Simulation summary

DFT (r2SCAN) predicts that a Br-on-S substitution in Ag$_2$Al$_2$STe$_3$ (space group C2, monoclinic) (1 in 4) has a ΔE$_{sub}$ of 1.95 eV. DFT (PBEsol) predicts that Pd at a substitutional site in W (space group Im$\bar{3}$m, cubic) (1 in 32) (remark: doubtful) has a ΔE$_{sub}$ of 1.28 eV. PET-OMAD-S (machine-learned potential) gives a Ge-on-As substitution in Ti$_4$AuAsN$_2$ (space group P$\bar{6}$m2, hexagonal) (1 in 4) a ΔE$_{sub}$ of 0.30 eV. DFT (r2SCAN) gives a Na-on-Li substitution in LiO$_8$ (space group P$\bar{1}$, triclinic) (1 in 4) (remark: doubtful: it includes the strain energy of another functional's geometry) a ΔE$_{sub}$ of 0.19 eV. r2SCAN-L gives Ga substituting for Si in PtSi2 (space group Pnnm) (1 in 16) a ΔE$_{sub}$ of 0.06 eV. r2SCAN+rVV10 predicts that a Pt-on-Fe substitution in rhombohedral BiFeO$_3$ (1 in 8) has a ΔE$_{sub}$ of 3.98 eV. AM05 predicts that a Pb-on-Ga substitution in RhCoZnGa (space group F$\bar{4}$3m, cubic) (1 in 8) (remark: doubtful: it includes the strain energy of another functional's geometry) has a ΔE$_{sub}$ of 2.15 eV. PET-OMat-S (machine-learned potential) gives a Ga-on-Ru substitution in Heusler NbRu$_2$Al (1 in 16) a ΔE$_{sub}$ of 1.76 eV. DFT (PBEsol) predicts that an Ag-on-Mg substitution (site 2 of 2) in ordered Ba$_{2.5}$Ca$_{0.5}$Mg$_2$ (space group P4/mmm, tetragonal) (1 in 16) has a ΔE$_{sub}$ of -0.13 eV. r2SCAN+SOC gives a S-on-Se substitution in tiemannite (HgSe) (1 in 27) (remark: doubtful: it includes the strain energy of another functional's geometry) a ΔE$_{sub}$ of 0.09 eV. DFT (PBEsol) predicts that a Ta-on-Sc substitution (14-fold site) in Sc$_4$Pt$_2$NiZn (space group R$\bar{3}$m, rhombohedral) (1 in 16) has a ΔE$_{sub}$ of 1.44 eV. DFT (r2SCAN) gives a Se-on-Te substitution (site 3 of 3) in La$_6$GeTe$_5$ (space group C2/m, monoclinic) (1 in 15) a ΔE$_{sub}$ of -0.60 eV.